compound  symmetry  system  theory  result
Hf3C2  P63/mmc  under 6 GPa  SevenNet-0 (machine-learned potential)  volume 15.0 Å³ per atom
ZnSiSe3  Cm  under 0.5 GPa  optB88-vdW  theoretical band gap 0.37 eV